{"compound": "ScTi3N4", "space_group": "I4/mmm, #139", "method": "DFT (r2SCAN)", "density [g/cm³]": 5.14, "energy above competing phases [meV/atom]": 25, "cohesive energy [eV/atom]": 6.63, "states at Fermi level [per eV per atom]": 0.34}
{"compound": "scandium carbodiimide", "space_group": "R-3c, #167", "method": "DFT (r2SCAN)", "density [g/cm³]": 2.35, "energy above competing phases [meV/atom]": -67, "cohesive energy [eV/atom]": 6.28}